{"compound": "ZnI2", "space_group": "P1", "system": "Te on I's site", "method": "r2SCAN+rVV10, against HSE06's band edges", "acceptor transition level of the dopant relative to the valence-band maximum [eV]": 0.79, "min(E_T − E_V, E_C − E_T) for the deepest defect level [eV]": 0.79}
{"compound": "CuLi2NdOSSe", "space_group": "Pmmn", "system": "N_O defect", "method": "a hydrogen-like model (on r2SCAN+rVV10's band mass)", "remark": "a hydrogen-like estimate; 4f levels left out", "acceptor transition level of the dopant relative to the valence-band maximum [eV]": 0.08, "min(E_T − E_V, E_C − E_T) for the deepest defect level [eV]": 0.08}
{"compound": "baria", "space_group": "P6_3/mmc", "system": "Cs_Ba defect", "method": "r2SCAN, against HSE06's band edges", "acceptor transition level of the dopant relative to the valence-band maximum [eV]": 0.61, "min(E_T − E_V, E_C − E_T) for the deepest defect level [eV]": 0.61}
{"compound": "delafossite silver aluminium oxide", "space_group": "R-3m", "system": "N_O defect", "method": "r2SCAN, against HSE06's band edges", "acceptor transition level of the dopant relative to the valence-band maximum [eV]": 1.18, "min(E_T − E_V, E_C − E_T) for the deepest defect level [eV]": 1.18}
{"compound": "LiO4PtRh", "space_group": "Imma", "system": "N_O defect", "method": "r2SCAN, against HSE06's band edges", "acceptor transition level of the dopant relative to the valence-band maximum [eV]": 1.34, "min(E_T − E_V, E_C − E_T) for the deepest defect level [eV]": 1.34}
{"compound": "O11Ta4Tl2", "space_group": "C2/c", "system": "N_O defect", "method": "r2SCAN, against HSE06's band edges", "acceptor transition level of the dopant relative to the valence-band maximum [eV]": 0.77, "min(E_T − E_V, E_C − E_T) for the deepest defect level [eV]": 0.77}
{"compound": "KLiMgTe2", "space_group": "P2_1/c", "system": "Na_Mg defect", "method": "r2SCAN, against HSE06's band edges", "acceptor transition level of the dopant relative to the valence-band maximum [eV]": 0.69, "min(E_T − E_V, E_C − E_T) for the deepest defect level [eV]": 0.69}
{"compound": "zinc monosulfide", "space_group": "P4_2/mnm", "system": "P_S defect", "method": "r2SCAN+rVV10, against HSE06's band edges", "acceptor transition level of the dopant relative to the valence-band maximum [eV]": 1.16, "min(E_T − E_V, E_C − E_T) for the deepest defect level [eV]": 1.16}
{"compound": "Br4O3Rb6Sn2", "space_group": "P-3m1", "system": "Se_Br defect", "method": "r2SCAN+rVV10, against HSE06's band edges", "acceptor transition level of the dopant relative to the valence-band maximum [eV]": 1.16, "min(E_T − E_V, E_C − E_T) for the deepest defect level [eV]": 1.16}
{"compound": "La3Bi5O8I4Br4", "space_group": "Cmm2", "system": "Pb on Bi's site", "method": "r2SCAN+rVV10, against HSE06's band edges", "acceptor transition level of the dopant relative to the valence-band maximum [eV]": 0.19, "min(E_T − E_V, E_C − E_T) for the deepest defect level [eV]": 0.19}
{"compound": "InO2Tl", "space_group": "R-3m", "system": "Cd_In defect", "method": "a hydrogen-like model (on r2SCAN's band mass)", "remark": "a hydrogen-like estimate", "acceptor transition level of the dopant relative to the valence-band maximum [eV]": 0.00, "min(E_T − E_V, E_C − E_T) for the deepest defect level [eV]": 0.00}
{"compound": "Ca3(BO3)P", "space_group": "P63/mmc", "system": "N on O's site", "method": "r2SCAN, against HSE06's band edges", "acceptor transition level of the dopant relative to the valence-band maximum [eV]": 1.10, "min(E_T − E_V, E_C − E_T) for the deepest defect level [eV]": 1.10}
{"compound": "Ag2Au3O10Sc5", "space_group": "C2/m", "system": "N_O defect", "method": "r2SCAN, against HSE06's band edges", "acceptor transition level of the dopant relative to the valence-band maximum [eV]": 0.65, "min(E_T − E_V, E_C − E_T) for the deepest defect level [eV]": 0.65}
{"compound": "Al2CuLiS4", "space_group": "P-4m2", "system": "P_S defect", "method": "r2SCAN, against HSE06's band edges", "acceptor transition level of the dopant relative to the valence-band maximum [eV]": 1.22, "min(E_T − E_V, E_C − E_T) for the deepest defect level [eV]": 1.22}
{"compound": "Bi3Br15Sb2", "space_group": "Cmc2_1", "system": "Pb_Bi defect", "method": "r2SCAN+rVV10, against HSE06's band edges", "acceptor transition level of the dopant relative to the valence-band maximum [eV]": 0.78, "min(E_T − E_V, E_C − E_T) for the deepest defect level [eV]": 0.78}
{"compound": "LiAl7As6S2", "space_group": "Pmc21", "system": "Ge on As's site", "method": "r2SCAN+rVV10, against HSE06's band edges", "acceptor transition level of the dopant relative to the valence-band maximum [eV]": 0.37, "min(E_T − E_V, E_C − E_T) for the deepest defect level [eV]": 0.37}